Computed values

Nb diffusion along the coincidence interface of Ru(0001) with Ti-terminated TiN(111), matched at 16:13 surface cells, rotated by 13.9°, TiN strained by 0.3% and 0.3%; DFT-r2SCAN (remark: this method missed its lab check; an idealized interface); substitutional niobium energy relative to the most stable niobium state there: 0.00 eV; energy of the Nb_Ru–V_Ru pair relative to the most stable Nb state there: 1.58 eV